Calculated properties

the reactant complex of the gas-phase ligand exchange Nb(CH3)3Cl2 + AlH3 → NbH(CH3)3Cl + AlH2Cl, singlet; PW6B95-D3(BJ)//ωB97X-D3(BJ) (remark: not checked against measurements); H_rel (298 K, separated reactants as zero) -75.5 kJ/mol
reactant complex of the gas-phase reaction Si(CH3)2(N(CH3)2)2 + cyclo[NHSiH2NHSiH2] → Si(CH3)2(N(CH3)2)(NHSiH2NHSiH2N(CH3)2), singlet; second reactant: a molecular model of a silazane ring of two Si; surface modeled: silicon nitride; r²SCAN-D4//ωB97X-D3(BJ) (remark: not checked against measurements; a structure keeps a stray imaginary mode); H_rel (298 K, separated reactants as zero) -23.1 kJ/mol